Simulation summary

| compound | symmetry | theory | remark | theoretical onset above band gap [eV] | onset of direct absorption at 10 per μm [eV] | direct absorption at 589 nm [per μm] | efficiency of an ideal solar cell 0.5 μm thick by direct absorption [%] |
|---|---|---|---|---|---|---|---|
| ZrH2Te | R3m | r2SCAN shifted to the HSE06 gap | - | 0.47 | 1.16 | 41 | 15.1 |
| FeN₃NpRb | P1̄, No. 2 | r2SCAN shifted to the HSE06 gap | - | 0.00 | 1.71 | 24 | 29.2 |
| P11H3 | Cm | r2SCAN+rVV10 shifted to the HSE06 gap | - | 0.17 | 3.16 | 0.078 | 16.0 |
| BaPdSe₂ | Cmcm, No. 63 | r2SCAN+rVV10 shifted to the HSE06 gap | - | 0.54 | 2.32 | 7.7 | 20.5 |
| AsIrTe | P2₁/c, No. 14 | r2SCAN shifted to the HSE06 gap | - | 1.07 | 2.03 | 15 | 9.5 |
| Na2CdTeS | P3m1 | r2SCAN+rVV10 shifted to the HSE06 gap | - | 0.03 | 3.17 | 0.00 | 16.1 |
| Cl₆CsPb₂Tl | Amm2, No. 38 | r2SCAN shifted to the HSE06 gap + spin-orbit coupling | - | 0.09 | 3.45 | 0.00 | 15.7 |
| CsMg₂NaSb₂ | P4mm, No. 99 | r2SCAN+rVV10 shifted to the HSE06 gap | - | 0.13 | 2.38 | 4.9 | 27.3 |
| In₂KTe₄Tl | I422, No. 97 | r2SCAN+rVV10 shifted to the HSE06 gap | - | 0.20 | 2.47 | 1.8 | 18.9 |
| CuNd₃Se₇Sn | P6₃, No. 173 | r2SCAN+rVV10 shifted to the HSE06 gap | 4f levels left out | 0.27 | 2.69 | 0.00 | 12.8 |
| Ba3FeGe5O14 | C2 | r2SCAN+U shifted to the HSE06 gap | - | 2.18 | 5.58 | 0.042 | 2.0 |
| Cl₂Cs | I4/mmm, No. 139 | r2SCAN+rVV10 shifted to the HSE06 gap | - | 0.00 | 3.23 | 0.00 | 2.7 |
| Br₂I₂PbTl₂ | I4/mmm, No. 139 | r2SCAN+rVV10 shifted to the HSE06 gap | - | 0.01 | 3.40 | 0.00 | 11.5 |
| Na2In2S3 | C2/m | r2SCAN shifted to the HSE06 gap | - | 0.08 | 3.41 | 0.00 | 13.4 |
| SrNb(BO3)2 | P-1 | r2SCAN shifted to the HSE06 gap | - | 0.16 | 5.76 | 1.8 | 10.3 |
| Cu₂LaO₈Ra₂Ta | P4/mmm, No. 123 | r2SCAN shifted to the HSE06 gap | - | 0.52 | 3.28 | 0.00 | 3.2 |